First-principles data

With r²SCAN+rVV10, we obtain for CoAl(110) on Si2N2O(110) (sinoite structure) a film–substrate separation of 1.85 Å.

Calculations on Ti (0001) in contact with TaSi₂ (0001) with r²SCAN+rVV10 yield a film–substrate separation of 2.14 Å.